DFT results

Within SG4, NiPtBi3 in P21/m (-1.5% uniaxial strain along [001]) is found to have a density of states N(E) averaged over approximately E_F ± 0.2 eV of 0.539 states/eV per atom.
Ta2Zn in Fmmm was studied in PBEsol, where its density of states N(E) averaged over approximately E_F ± 0.2 eV equals 0.789 states/eV per atom, its avg. Fermi velocity v_F equals 4.536 10⁵ m/s, its Hill-averaged shear modulus G_H equals 64.41 GPa, its polycrystalline Young's modulus (Hill) equals 171.9 GPa, its ν (Hill average) equals 0.334 and its polycrystalline P-wave velocity equals 4.248 km s⁻¹.
Co2PtNiN in P4/mmm (pressurized to 10 GPa) was studied in LDA, where its density of states N(E) averaged over approximately E_F ± 0.2 eV equals 1.297 states/eV per atom, its spin polarisation near the Fermi level equals -40.89 % and its highest spin moment of any atom equals 1.308 μB.
Within HSE06, ZrPt2Cu in I4/mmm is found to have a density of states N(E) averaged over approximately E_F ± 0.2 eV of 0.317 states/eV per atom and an avg. Fermi velocity v_F of 6.919 10⁵ m/s.
Within EV93, CmO2 in Fm-3m (-1% biaxial strain in the (111) plane) (remark: doubtful) is found to have a density of states N(E) averaged over approximately E_F ± 0.2 eV of 0.663 states/eV per atom, an avg. Fermi velocity v_F of 1.939 10⁵ m/s and a spin polarisation near the Fermi level of 100 %.
Within PBEsol, Hf4ScGaN2 in P-6m2 (+2% uniaxial strain along [1-100]) is found to have a density of states N(E) averaged over approximately E_F ± 0.2 eV of 0.550 states/eV per atom, an elastic strain energy of 4.586 meV per atom and an applied uniaxial stress (σ > 0 for tension) of 4.609 GPa.
LaSn in Cmcm (shear strain of +3% between the [100] and [010] directions) was studied in r2SCAN, where its density of states N(E) averaged over approximately E_F ± 0.2 eV equals 0.748 states/eV per atom, its avg. Fermi velocity v_F equals 3.512 10⁵ m/s, its elastic strain energy equals 2.575 meV per atom and its shearing stress equals 0.855 GPa.
NiAu5 in P2/m was studied in BEEF-vdW, where its density of states N(E) averaged over approximately E_F ± 0.2 eV equals 0.442 states/eV per atom.